Simulation summary

When an O atom (bonded to 2 Ga and 1 Zn; to 2 Ga and 2 Zn without the defect; 3.37 Å from the defect) at an O vacancy (charge +2; the missing O was bonded to 1 In, 1 Ga and 1 Zn; nearest metals Ga at 1.7 Å, Zn at 2.4 Å, In at 2.9 Å, Zn at 3.1 Å and In at 3.6 Å) in amorphous InGaZnO4 cooled from the melt at 270 K/ps is calculated with DFT (r2SCAN) (remark: not checked against measurements; a learned potential made the glass; the structure isn't a minimum in HSE06; without the cell's charged background, about 0.2 eV higher per unit of positive charge; with the core hole its sign may differ), the initial-state ΔBE(O 1s) vs. the O mean in the defect-free film is 0.35 eV and the ΔE_B(O 1s, initial state) with respect to the same site in the defect-free cell is -0.48 eV.